Task: estimate the r2SCAN result for a Ga substitutional on Ti in TiB2 (P6/mmm, no. 191).
Answer: Bader charge of Ga 1.22 e, magnetic moment of Ga 0 μB, relaxation volume 1.0 Å³, shortest Ga-B distance 2.39 Å and shortest Ga-Ti distance 3.01 Å

Task: estimate the r²SCAN on r²SCAN+rVV10 geometries result for a Ga atom (in C2H6GaO; bonded to O and C, and to 2 O of the surface) of the adsorbed product of the step O-GaEt2* + H2O → O-GaEt(OH)* + C2H6 (earlier: GaEt3 binds at O-H and loses Et as C2H6) on SnO2(110) (rutile), hydroxylated, with 4.7 terminal OH/nm² and 4.7 bridging OH/nm² (areal coverage of 0.78 per square nanometer) (remark: the product may have lower forms).
Answer: Bader charge of Ga (ground state) 1.66 e, Bader charge of Ga (with the core hole, counting its charge) 2.01 e and adsorbate's gain of Bader electrons with the core hole (which overstates the charge transfer) 0.30

Task: estimate the r2SCAN result for Ga on W's site in amorphous Ta40W35Si25 (mean over sites) (remark: a learned potential made the glass).
Answer: Bader charge of Ga -0.28 e, Bader volume of Ga 14.6 Å³, magnetic moment of Ga 0 μB and distance from Ga to its nearest atom 2.49 Å

Task: estimate the r²SCAN on r²SCAN+rVV10 geometries result for a Ga atom (in CH3Ga; bonded to C, and to 3 Pt of the surface) of reacted GaMe3 (split into CH3Ga (on Pt) and 2 × CH3 (on Pt)) on adsorbate-free Pt(111) (areal coverage of 0.94 per square nanometer) (remark: other products may be lower).
Answer: Bader charge of Ga (ground state) 1.01 e, Bader charge of Ga (with the core hole, counting its charge) 1.05 e and adsorbate's gain of Bader electrons with the core hole (which overstates the charge transfer) 0.94

Task: estimate the r2SCAN result for a Be substitutional on Ga paired with a S substitutional on O in beta-Ga2O3 (charge -1, on the Ga site with 4 O at 1.84 to 1.87 Å and the O site with 3 Ga at 1.84 to 1.94 Å, atom: Ga with 5 O at 1.94 to 2.11 Å and 1 S at 2.26 Å, 2.3 Å from the defect).
Answer: Bader charge of Ga (ground state) 1.87 e and change in the Bader charge of Ga (from the perfect crystal) -0.13 e

Q: What does r2SCAN give for Ga diffusing by the vacancy mechanism in Ni2Al3 (P-3m1, no. 164) (substitutional on the Al site, paired with V_Al)?
A: The Bader charge of Ga (in the lowest state) is -0.03 e, the magnetic moment of Ga (in the lowest state) is 0 μB, the relaxation volume (in the lowest state) is -5.1 Å³, the shortest Ga-Ni distance (in the lowest state) is 2.42 Å and the shortest Ga-Al distance (in the lowest state) is 2.70 Å.

Task: estimate the r2SCAN result for B on Al's site next to Ga on Al's site in wurtzite AlN (P63mc) (charge 0, atom: Ga with 4 N at 1.92 to 1.99 Å, part of the defect).
Answer: Bader charge of Ga (ground state) 1.59 e

Q: What does r²SCAN+rVV10 give for single Ga atom on Te-deficient freestanding monolayer 1H-MoTe2, one Te atom removed from the top surface (adsorption geometry, approach from the underside)?
A: The Bader charge of Ga is 0.46 e, the Hirshfeld moment of Ga is 0.00 μB, the net spin moment is 1 μB and the shortest Ga-Te distance is 2.90 Å.